DFT results

| crystal | system | method | remark | maximum zone-center phonon frequency (no LO-TO splitting) [cm-1] |
|---|---|---|---|---|
| GeSe (germanium selenide) | 2D slab, -2% biaxial strain in its plane | PBE | without LO-TO splitting | 225 |